Simulation summary

rutile (titanium(IV) oxide), (001) in-plane biaxial strain of -1% | GFN1-xTB (tight binding) | E_strain 1.460 meV per atom | mean biaxial stress (tension positive) -2.560 GPa
zinc-blende AlAs (F-43m), +1.5% uniaxial strain along [001] | GFN1-xTB (tight binding) | E_strain 0.737 meV per atom | uniaxial stress (tension positive) 0.752 GPa
TiNb2Mo5 (Cm), (001) in-plane biaxial strain of -1.6% | MACE-MPA-0 (machine-learned potential) | E_strain 10.21 meV per atom | mean biaxial stress (tension positive) -6.383 GPa
strontium magnesium tungstate (I4/m), (001) in-plane biaxial strain of -3% | revPBE+SOC | E_strain 15.89 meV per atom | mean biaxial stress (tension positive) -6.784 GPa
indium pyrosilicate (C2/m), (001) in-plane biaxial strain of +1% | PBEsol | E_strain 1.435 meV per atom | mean biaxial stress (tension positive) 2.021 GPa
thallium fluorosilicate (Fm-3m), (111) in-plane biaxial strain of -1% | rev-vdW-DF2 | E_strain 0.434 meV per atom | mean biaxial stress (tension positive) -0.381 GPa
SnPbSe2 (R-3m), (10-10) in-plane biaxial strain of -2.4% | PET-MAD-S 1.6 (machine-learned potential) | E_strain 7.034 meV per atom | mean biaxial stress (tension positive) -1.681 GPa
carbon, 2D sheet, under an in-plane biaxial strain of -0.5% | HSE06 (remark: doubtful: it includes the strain energy of another functional's geometry) | E_strain 0.602 meV per atom
YSc5N6 (P-3m1), (0001) in-plane biaxial strain of -1.2% | PET-OMAD-S (machine-learned potential) | E_strain 4.927 meV per atom | mean biaxial stress (tension positive) -5.722 GPa
TaVO5 (P2/m), (001) in-plane biaxial strain of +1% | PET-MAD-S 1.6 (machine-learned potential) (remark: doubtful: it relaxed to a cell whose proportions differ from the given one's by over 8%) | E_strain 0.589 meV per atom | mean biaxial stress (tension positive) 0.599 GPa
W7Mo (C2/m), +1% biaxial strain in the (001) plane | GFN1-xTB (tight binding) | E_strain 4.889 meV per atom | mean biaxial stress (tension positive) 4.317 GPa
CuGaTi2O6 (R3), +0.8% uniaxial strain parallel to [1-100] | PBE | E_strain 0.366 meV per atom | uniaxial stress (tension positive) 1.551 GPa